We ran r2SCAN on bromine trapped by the silicon vacancy in titanium monosilicide in Pnma, No. 62 (remark: not checked against measurements; the lowest interstitial has a host atom off its site, which may take a high barrier to reach; in the undisturbed crystal it would dissolve less, bind to vacancies more strongly and perhaps move faster; the small cell strains the interstitial, raising its energy) and found that its log10 of the vacancy concentration per host atom required to trap 50% of the Br at 100 °C is -87.1, its log10 of the vacancy concentration per host atom required to trap 50% of the Br at 400 °C is -48.2 and its log10 of the vacancy concentration per host atom required to trap 50% of the Br at 800 °C is -30.2.
When the reaction HfCp2Cl2(g) + 22/7 SiH2I2(g) → HfSi(s) + 10/7 CpH(g) + SiI4(g) + 10/7 C2H4(g) + 8/7 SiI2(g) + 2 HCl(g) is calculated with r2SCAN+rVV10//rev-vdW-DF2 (remark: this method missed its lab check, putting depositions too far uphill), the electronic reaction energy ΔE<sub>r</sub> is 5.51 eV, the free energy change of the reaction at 200 °C, 1 bar of each gas is 3.62 eV, the free energy change of the reaction at 300 °C, 1 bar of each gas is 3.21 eV and the free energy change of the reaction at 400 °C, 1 bar of each gas is 2.80 eV.
When Mn substituting for Si (MnSi) in beta-carborundum (3C polytype, charge +1, spin 1, about Td symmetry, nucleus: Si with 4 C at 1.88 to 1.89 Å, 5.35 Å from the atom with the most spin, mean of 12 alike) is calculated with PBEsol on HSE06 geometries (remark: may be spin-contaminated), the integrated spin magnetization in the atom's Voronoi volume is 0.001 electrons.
We ran harmonic transition-state theory on r2SCAN+rVV10//rev-vdW-DF2 on the reaction CH<sub>2</sub>CCH* → CH<sub>2</sub>C* + CH* on Mo/Si-terminated tetragonal MoSi<sub>2</sub>(110) (remark: the same calculation in rev-vdW-DF2 missed its lab check on barriers) and found that its log10 of the rate constant of the forward reaction in s⁻¹ at 200 °C is -0.7, its log10 of the rate constant of the forward reaction in s⁻¹ at 300 °C is 1.9, its log10 of the rate constant of the forward reaction in s⁻¹ at 400 °C is 3.8 and its log10 k<sub>b</sub> (s⁻¹ per site, unit coverages) at 300 °C is -8.0.
We ran LAK on r2SCAN geometries on an In atom (bonded to 6 O; 2.44 Å from the defect) at interstitial H (charge -1; as a hydroxyl; nearest metals In at 2.4 Å, In at 2.5 Å, In at 2.6 Å, Zn at 2.6 Å and In at 2.9 Å) in amorphous In-Zn oxide (In:Zn = 2:1) (remark: such values missed their lab check, which had only other elements; a learned potential made the glass; the structure isn't a minimum in HSE06; it may ionize in a larger cell; metals trap two of the electrons, and in HSE06 such forms are almost never as stable as charge +1; includes a lasting rearrangement of the glass) and found that its ¹¹⁵In C_Q is -88 MHz.
When the reaction NH3* → NH2* + H* on Rh(111) precovered with 3.0 PF3 per nm² (1.01 nm² cell) is calculated with harmonic transition-state theory on r2SCAN+rVV10//rev-vdW-DF2 (remark: the same calculation in rev-vdW-DF2 missed its lab check on clean surfaces' barriers; the slab's lower magnetic state isn't used), the log10 of the rate constant of the forward reaction in s⁻¹ at 200 °C is -1.2, the log10 of the rate constant of the forward reaction in s⁻¹ at 300 °C is 1.2, the log10 of the rate constant of the forward reaction in s⁻¹ at 400 °C is 2.8 and the log10 k<sub>b</sub> (s⁻¹ per site, unit coverages) at 300 °C is 2.0.
We ran r2SCAN+rVV10 on bilayer GaS, parallel, AbbA/AbbA stacking (compressive normal stress of 1 GPa across the layers, letters run bottom to top, capital letters denote anions) (remark: not checked against measurements) and found that its energy or enthalpy relative to AbbA BccB stacking is 104.89 meV per unit cell and its spacing of the atomic planes bounding the van der Waals gap is 3.618 Å.
When the band of the rock of CH3 bonded to N (mixed with the antisymmetric deformation of CH3 bonded to N; the highest in wavenumber of 4 such; one mode per cell) at the reacting site after the step SiMe2(NMe2)2 → SiMe2(NMe2)* + NMe2* on bare α-Al2O3(0001) (1.4 nm² cell) is calculated with r2SCAN+rVV10 (remark: other bonds also changed, which the equation doesn't show; the product may have lower forms), the assigned motion's contribution to the vibrational band is 64 %.
When the Be-vacancy pair (BeGa–VAs) in zinc-blende gallium monoarsenide (magnetic moment 1 μB in charge state +1 and 0 μB in charge state 0, metastable configuration in charge states +1 and 0) is calculated with HISS (remark: one charge is never the lowest (negative U); from an extrapolated curve; such values missed their lab check), the relaxation energy in charge state +1, from the equilibrium geometry of charge state 0 is 0.88 eV.
When Nb substituting for one Ti atom 1.3 Å beneath the Si-terminated (021) surface of C49-TiSi<sub>2</sub> (cell axes ordered a < c < b) is calculated with rev-vdW-DF2 (remark: the real surface would probably be partly covered by its own adatoms), the height of the niobium atom over the uppermost atoms of the pristine surface is -1.32 Å, the off-site displacement of Nb is 0.03 Å, the shortest Nb–Si distance is 2.57 Å, the net Bader charge of Nb is 0.82 e and the largest host-lattice atomic displacement u<sub>max</sub> is 0.04 Å.
We ran transition-state theory on RPBE with r2SCAN+rVV10's prefactor on a single Ga adatom on Cu(110) (remark: the same calculation in r2SCAN+rVV10 missed its lab check on barriers) and found that its Γ<sub>hop</sub> per path in the easiest direction at 25 °C is 8.1e+08 s⁻¹, its Γ<sub>hop</sub> per path in the easiest direction at 100 °C is 4e+09 s⁻¹, its Γ<sub>hop</sub> per path in the easiest direction at 250 °C is 2.5e+10 s⁻¹ and its Γ<sub>hop</sub> per path in the easiest direction at 400 °C is 6.7e+10 s⁻¹.
When an N atom (bonded to 2 C and Hf, and to W of the surface; one of 3 alike) of intact adsorbed Hf(NEtMe)4 on bare W(110) slab (coverage = 0.67/nm2) is calculated with r2SCAN on r2SCAN+rVV10 geometries, the net Bader charge of the nitrogen atom in the ground state is -1.28 e, the q<sub>Bader</sub>(N) with the core hole (hole charge included) is -1.21 e, the increase in the adsorbate's Bader electron population with the core hole (an overestimate of the charge transfer) is 0.59 and the highest minus lowest initial-state N 1s core-level shift (CLS) among like atoms is 0.23 eV.
We ran rev-vdW-DF2//r2SCAN+rVV10 on the etch step (*O)3Si(OH) + HF(g) + H2O(g) → (*O)3SiF + H2O(g) + H2O(g) (HF replacing OH, with H2O as the proton's relay) on trimethylsilylated amorphous SiO<sub>2</sub> (2.1 OSi(CH3)3 nm⁻², 2.1 OH nm⁻²) (surface Si with pre-reaction bonds to O of 1.60, 1.61, 1.62 and 1.65 Å, of which the 1.62 Å one breaks, lateral cell area 1.45 nm²) (remark: r2SCAN+rVV10 missed its lab check on barriers; one patch of a glass that a learned potential made; one site of one small amorphous model) and found that its activation energy from the adsorbed state is 0.82 eV, its transition-state energy relative to the separated reactants is -0.30 eV, its ΔE‡_rev (adsorbed products → TS) is 0.82 eV and its maximum energy increase from any state to any later state along the reaction path, counting desorption is 1.10 eV.
When rock salt Al0.75Sc0.25N with C on 4.17% of the anion sites and O on 4.17% of the anion sites (stress-free, Al<sub>36</sub>Sc<sub>12</sub>C<sub>2</sub>N<sub>44</sub>O<sub>2</sub> SQS supercell, one configuration) is calculated with r2SCAN (remark: the same calculation in r2SCAN+rVV10 missed its lab check), the energy relative to the wurtzite-type (B4) structure is 218.3 meV per formula unit.
We ran LAK on r2SCAN geometries on In-Ga-Zn oxide (amorphous, 1:2:1 metal atomic ratio) (no defects) (remark: such values missed their lab check, which had only other elements; a learned potential made the glass) and found that its mean absolute ¹¹⁵In quadrupolar coupling constant C_Q averaged over 8 quenched samples is 210 MHz, its average magnitude of the ¹¹⁵In quadrupole coupling constant C_Q, lowest of 8 melt-quenched structures is 193 MHz, its highest per-sample mean magnitude of the ¹¹⁵In nuclear quadrupole coupling constant C_Q across 8 quenched samples is 238 MHz and its 1σ inter-sample scatter of the mean ¹¹⁵In NQCC magnitude, C_Q, over 8 quenched models is 16 MHz.
When a C atom (bonded to 3 H and C) of intact adsorbed EtNH2 on bare NiAl(110) (coverage 1.08 per nm²) is calculated with r2SCAN ΔSCF on r2SCAN+rVV10 geometries (remark: not checked against measurements; the hole is probably overscreened in this small cell; a charge-transfer final state, so the main line may lie higher), the core-level C 1s binding-energy shift (relative to C bonded to 3 H and C in gaseous EtNH2, after adding the adsorbate-free surface's work function) is 0.49 eV and the final-state (screening) part of the C 1s shift (relative to C bonded to 3 H and C in gaseous EtNH2, after adding the adsorbate-free surface's work function) is -1.25 eV.
We ran ωB97X-D3(BJ) on gaseous NbH2Cl3 and found that its μ<sub>tot</sub> is 1.11 D.
We ran RPBE//r2SCAN+rVV10 on a neutral Al atom on Ge's site in Ge(001)-2x1:H (1.28 nm² surface cell) (remark: r2SCAN+rVV10 missed its lab check) and found that its segregation energy from the ninth to the top atomic layer, negative if favourable is 0.03 eV, its segregation energy to the 2nd atomic layer from the 9th (negative = energetically favored) is 0.08 eV, its ΔE<sub>seg</sub> (L9 → L3, trough site between dimer rows), <0 favourable is -0.17 eV, its ΔE(9→3) under a dimer row, negative when favorable is 0.28 eV, its segregation energy from the ninth to the fourth atomic layer (between the dimer rows), negative if favourable is -0.05 eV and its segregation energy from layer 9 to layer 4 (beneath a dimer row), negative if favorable is 0.17 eV.
When the etch step *TaOF + *F → TaOF2(g) (the Ta is an adatom, and takes F from the terrace) on Ta(110) with 7.3 F/nm² on the terrace (1.23 nm² surface cell) is calculated with r2SCAN+rVV10, the interatomic Ta-F distance in the activated complex (bond made by the reaction) is 2.48 Å, the Ta–F distance at the saddle point, shorter of two bonds broken by the reaction is 2.79 Å, the Ta–F distance at the saddle point, longer of two bonds broken by the reaction is 3.11 Å and the ω<sub>imag</sub> at the TS, lower bound on its absolute value is 212 cm^-1.
We ran r2SCAN on solute Li atoms in titanium in P6<sub>3</sub>/mmc, No. 194 (remark: this method missed its lab check on differences between solutes; this route is in doubt) and found that its activation energy for vacancy-mediated diffusion at equilibrium, referenced to the most stable site is 2.74 eV.
We ran r2SCAN+rVV10 on a top Mn atom (originally bonded to 5 Cl) carrying 1 CF3COO (the surface has 1 Cl fewer) on (10-14) MnCl<sub>2</sub> surface (1.58 nm² surface cell) and found that its QTAIM charge of the Mn atom is 1.45 e, its total Bader charge on the ligands is -0.84 e, its outward displacement of the Mn atom is 0.24 Å, its shortest Mn–surface bond length is 2.37 Å and its number of bonds still linking the Mn atom to the surface is 4.
We ran HSE06 on r2SCAN geometries on Ge_i at the interstitial-type Frank partial in elemental silicon in Fd-3m, No. 227 (Burgers vector 1/3⟨111⟩, line along ⟨110⟩, fault plane (111), core structure: 5/7 ring, with every atom fourfold, one defect per 15.4 Å of line) (remark: not checked against measurements) and found that its stable q (core site, E<sub>F</sub> − E<sub>V</sub> = E<sub>g</sub>/2) is 0.00 e, its thermodynamically stable defect charge state in bulk, midgap Fermi level is 2 e and its bulk defect level (+2/0) above E<sub>v</sub> is 0.63 eV.
When an unsupported 5-cation-layer ZrO<sub>2</sub> (211) slab cleaved from the antipolar Pbca phase (hkl in the 10.1 × 5.3 × 5.1 Å cell setting, NH-for-O substitution at 4 per 91 Å² on each face) is calculated with r2SCAN+rVV10 (remark: not checked against measurements), the mean QTAIM charge of the cations in cation plane 1 from the surface (top and bottom averaged) is 2.60 e, the mean QTAIM charge of the cations in cation plane 2 from the surface (top and bottom averaged) is 2.68 e and the mean QTAIM charge of the cations in cation plane 3 from the surface (top and bottom averaged) is 2.68 e.
When the pre-reaction complex of the gas-phase protolysis MoF<sub>5</sub> + HN(CH<sub>3</sub>)<sub>2</sub> → Mo(N(CH<sub>3</sub>)<sub>2</sub>)F<sub>4</sub> + HF (S = 1/2) is calculated with ωB97X-D3(BJ), the d(Mo–F) for the bond broken by the reaction is 1.83 Å, the Mo–F Mayer BO (bond cleaved in the reaction) is 0.92, the d(H–N) for the bond broken by the reaction is 1.02 Å, the H–N Mayer BO (bond cleaved in the reaction) is 0.94, the r(Mo–N) for the bond made in the reaction is 2.25 Å and the Mayer bond order of the Mo–N bond formed in the reaction is 0.51.
When amorphous Pd<sub>80</sub>Si<sub>20</sub> with one Pd atom replaced by B (unweighted average over sites) is calculated with r2SCAN (remark: not checked against measurements; a learned potential made the glass; only 2 sites gave a value; sites were chosen for an easy hop of the host's atom), the vacancy-mediated migration barrier into an adjacent Pd vacancy is 0.95 eV.
When rock salt AlN with Be on 12.5% of the cation sites and Sn on 12.5% of the cation sites (stress-free, one quasi-random Al36Be6Sn6N48 cell) is calculated with r2SCAN+rVV10, the V per cation is 17.42 Å³.
When interstitial H (charge 0; as H on metal; nearest metals Zn at 1.7 Å, Zn at 1.7 Å, Zn at 2.4 Å, Zn at 2.5 Å and Zn at 2.9 Å) in amorphous In-Zn-O with In:Zn = 1:5 is calculated with HSE06 (remark: not checked against measurements; a learned potential made the glass; the structure isn't a minimum in HSE06), the energy relative to the mean of the two neighbouring charge states, positive if this form is never stable, counting only the hydride at -1 is 2.02 eV.
We ran LAK on r2SCAN geometries on a Ga atom (neighbours O at 1.82, 1.82, 1.90 and 1.92 Å; nearest metal Ga at 2.65 Å; 3.52 Å from the defect) at an O vacancy (charge +2; the missing O was bonded to 2 Ga and 1 Zn; nearest metals Ga at 2.0 Å, Zn at 2.1 Å, Zn at 2.7 Å, Ga at 3.2 Å and Ga at 3.2 Å) in amorphous In-Ga-Zn oxide (In:Ga:Zn = 2:3:1) (remark: such values missed their lab check; a learned potential made the glass; includes a lasting rearrangement of the glass) and found that its ⁷¹Ga C_Q is 19.2 MHz and its EFG tensor asymmetry is 0.15.
We ran r2SCAN on a freestanding [2-1-10]-oriented nanowire, 0.87 nm in diameter, of dipalladium silicide in P-62m, No. 189 (longitudinal transport at 300 K, one 27-atom Pd<sub>18</sub>Si<sub>9</sub> unit per period, from projections onto atom-centered spheres) (remark: partly reconstructed from the ideal cut; very sensitive to the Fermi level) and found that its relative contribution of under-coordinated atoms to the ballistic conductance is 79.0 %.
When the reaction Ge-S + NH3 → Ge-NH2 + H-S of one molecule with one Ge-S bond in GeS<sub>2</sub> in non-crystalline form (attack on Ge bonded to 4 S, cleaving one typical 2.23 Å bond to S that bridges 2 Ge at 109°) is calculated with PBE0-D3(BJ) on r2SCAN+rVV10 geometries (remark: a learned potential made the glass; a higher saddle may lie on the way), the calculated zone-center band gap of the transition-state supercell is 2.79 eV.
We ran PW6B95-D3(BJ)//ωB97X-D3(BJ) on the gas-phase conversion of PtF<sub>6</sub> to Pt(NH<sub>2</sub>NH)F<sub>5</sub> via protonolysis by N<sub>2</sub>H<sub>4</sub> with release of HF (remark: the same calculation in ωB97M-V missed its lab check on transition metals' reaction enthalpies; a species has a lower, rearranged form; strong spin-orbit coupling is left out) and found that its enthalpy change of the reaction at 298 K is -331.1 kJ mol⁻¹.
When the vapor-phase conversion of W(CH<sub>3</sub>)<sub>3</sub>Br<sub>2</sub> and Al(CH<sub>3</sub>)<sub>3</sub> into W(CH<sub>3</sub>)<sub>4</sub>Br and Al(CH<sub>3</sub>)<sub>2</sub>Br by exchange of ligands is calculated with PW6B95-D3(BJ)//ωB97X-D3(BJ) (remark: not checked against measurements; strong spin-orbit coupling is left out), the relative enthalpy of the transition state at 298 K, doublet path, step 1/2, versus separated reactants is -16.3 kJ mol⁻¹.